Computed values

Task: estimate the DFT (PBEsol) result for the (100) face of Be1 Te3 Zn2 in Imm2 (6.3-Å-thick slab).
Answer: computed direct band gap 1.752 eV

Q: What does r2SCAN+SOC give for the (010) face of Ir3 La1 Mg3 Y2 in Amm2 (6.3-Å-thick slab)?
A: The electron work function is 3.17 eV.